Computed values

1. Y in place of Ti at the head-to-tail 90° domain wall on (101) in tetragonal PbTiO3, charge -1, defect at (0.5, 0.5, 0.5) of the non-polar parent's cell, one defect per 89 Å² of wall: PBEsol on r2SCAN+rVV10 geometries (remark: not checked against measurements; a lower bound) domain-wall motion barrier without the defect, for the same wall area 0.047 eV
2. Al in place of Hf at the 180° domain wall on (010) in polar orthorhombic (Pca21) Hf0.5Zr0.5O2, with the tetragonal pattern kept and the polar layers in register, cations ordered in planes that alternate along c, at -1% biaxial strain across the polar axis, charge -1, defect at (0, 0, 0) of the non-polar parent's cell, one defect per 53 Å² of wall, wall moving with oxygen staying in its cation tetrahedron: HSE06 on r2SCAN+rVV10 geometries (remark: not checked against measurements) domain-wall motion barrier without the defect, for the same wall area 0.094 eV
3. Gd-for-Hf substitution at the (110)-plane 180° ferroelectric domain wall in o-phase (Pca2_1) HfO2, tetragonal mode flipped across the wall, polar layers aligned, charge state -1, fractional position (0, 0, 0) in the non-polar parent cell, 1 defect per 73 Å² of wall, O passing through the cation plane as the wall moves: HSE06 on r2SCAN+rVV10 geometries (remark: not checked against measurements; depends on the cell's width) domain-wall motion barrier without the defect, for the same wall area 0.308 eV
4. Y-for-Hf substitution at the (010)-plane 180° ferroelectric domain wall in o-phase (Pca2_1) HfO2, with the tetragonal pattern reversed and the polar layers in register, which is locally Pbca, at -2% biaxial strain across the polar axis, charge -1, defect at (0, 0, 0) of the non-polar parent's cell, one defect per 52 Å² of wall, wall moving with oxygen crossing the cation plane: HSE06 on r2SCAN+rVV10 geometries (remark: not checked against measurements) domain-wall motion barrier without the defect, for the same wall area 0.831 eV